Calculated properties

formula & space group & case & theory & remark & result \\
\hline
cubic BN & - & interstitial Si, neutral, 1e20 defects/cm³ & PBEsol (partly with r²SCAN force constants) + T-matrix and Boltzmann transport & the same calculation in r2SCAN missed its lab check; from a small supercell, whose images affect the defect strongly & relative reduction in κ_ph (300 K) 73 %; increase in inverse thermal conductivity at 300 K 3.2 m K/kW \\
3C-SiC & F-43m & interstitial F, charge +1, no free-carrier scattering, 1e20 defects/cm³ & HSE06 (partly with r²SCAN force constants) + T-matrix and Boltzmann transport & the same calculation in r2SCAN missed its lab check on dopants that give free carriers; the defect's scattering is probably a little low; may not be converged in the phonon mesh; from a small supercell, whose images affect the defect strongly; rough, as an atom is too loosely held to be harmonic & relative reduction in κ_ph (300 K) 42 %; increase in inverse thermal conductivity at 300 K 1.3 m K/kW \\
β-Si3N4 & P63/m & P on the N site, 6h N site, neutral, P relaxed off the site, 1e20 defects/cm³, averaged over directions & PBEsol (partly with r²SCAN force constants) + T-matrix and Boltzmann transport & the same calculation in r2SCAN missed its lab check; may not be converged in the phonon mesh; this method makes the pure crystal's conductivity far too high; a defect's relative effect may be much too large & relative reduction in κ_ph (300 K) 48 % \\
wurtzite AlN & - & N vacancy, charge +1, no free-carrier scattering, 1e20 defects/cm³, averaged over directions & HSE06 (partly with r²SCAN force constants) + T-matrix and Boltzmann transport & the same calculation in r2SCAN missed its lab check on dopants that give free carriers; the defect's scattering is probably a little low; a lower structure may have been missed; this charge state may not be the stable one & relative reduction in κ_ph (300 K) 46 %; increase in inverse thermal conductivity at 300 K 2.5 m K/kW \\
α-Al2O3 & - & interstitial Li, charge +1, no free-carrier scattering, 1e20 defects/cm³, averaged over directions & PBEsol (partly with r²SCAN force constants) + T-matrix and Boltzmann transport & the same calculation in r2SCAN missed its lab check on dopants that give free carriers; the defect's scattering is probably a little low & relative reduction in κ_ph (300 K) 7.9 %; increase in inverse thermal conductivity at 300 K 2.3 m K/kW \\
zincblende GaP & F-43m & Co on the Ga site, charge -1, 3 unpaired electrons, no free-carrier scattering, 1e20 defects/cm³ & r²SCAN + T-matrix and Boltzmann transport & this method missed its lab check on dopants that give free carriers; the defect's scattering is probably a little low; leaves out scattering by the defect's spin or reorientation; the change in the bonds probably reaches beyond the atoms calculated & relative reduction in κ_ph (300 K) 17 %; increase in inverse thermal conductivity at 300 K 1.9 m K/kW \\
monoclinic ZrO2 & P21/c & C on the Zr site, neutral, C relaxed off the site, like an interstitial beside a vacancy, 1e20 defects/cm³, averaged over directions & HSE06 (partly with r²SCAN force constants) + T-matrix and Boltzmann transport & the same calculation in r2SCAN missed its lab check; the host's anharmonic force constants fit less well than usual & relative reduction in κ_ph (300 K) 24 %; increase in inverse thermal conductivity at 300 K 29 m K/kW \\
wurtzite GaN & - & B on the Ga site, neutral, 1e20 defects/cm³, averaged over directions & HSE06 (partly with r²SCAN force constants) + T-matrix and Boltzmann transport & the same calculation in r2SCAN missed its lab check; from a small supercell, whose images affect the defect strongly & relative reduction in κ_ph (300 K) 34 %; increase in inverse thermal conductivity at 300 K 2.1 m K/kW \\
cubic In2O3 & - & W on the In site, C2-symmetric In site, charge +3, no free-carrier scattering, 1e20 defects/cm³ & PBEsol (partly with r²SCAN force constants) + T-matrix and Boltzmann transport & the same calculation in r2SCAN missed its lab check on dopants that give free carriers; the defect's scattering is probably a little low & relative reduction in κ_ph (300 K) 21 %; increase in inverse thermal conductivity at 300 K 21 m K/kW \\
zincblende GaAs & - & Bi on the Ga site, neutral, 1e20 defects/cm³ & r²SCAN + T-matrix and Boltzmann transport & this method missed its lab check & relative reduction in κ_ph (300 K) 56 %; increase in inverse thermal conductivity at 300 K 30 m K/kW \\
wurtzite ZnO & P63mc & As on Zn's site, charge +1, no free-carrier scattering, 1e20 defects/cm³, averaged over directions & r²SCAN + T-matrix and Boltzmann transport & this method missed its lab check on dopants that give free carriers; the defect's scattering is probably a little low & relative reduction in κ_ph (300 K) 49 %; increase in inverse thermal conductivity at 300 K 20 m K/kW \\
diamond-cubic Ge & - & Se on a lattice site, charge +1, 1 unpaired electron, no free-carrier scattering, 1e20 defects/cm³ & PBEsol (partly with r²SCAN force constants) + T-matrix and Boltzmann transport & the same calculation in r2SCAN missed its lab check on dopants that give free carriers; leaves out scattering by the defect's spin or reorientation; from a small supercell, whose images affect the defect strongly; the host's gap nearly or wholly closes in this functional; sensitive to a small gap between the defect's levels & relative reduction in κ_ph (300 K) 30 %; increase in inverse thermal conductivity at 300 K 8.6 m K/kW \\